Compound, System, Functional, Remark, Binding energy per atom relative to isolated adatoms (positive = bound) [eV], Dissociation energy for loss of one atom as an isolated adatom [eV], Eb = (E_slab + n E_atom − E_cluster/slab)/n [eV], Energy required to break up into separate 3- and 2-atom clusters on the surface [eV]
Bi_5 on unpassivated Si(100) p(2×2) (buckled-dimer reconstruction), "most stable cluster geometry obtained, surface reaction not included", rev-vdW-DF2, the same calculation in r2SCAN+rVV10 missed its lab check, 0.59, 0.40, 3.34, -0.40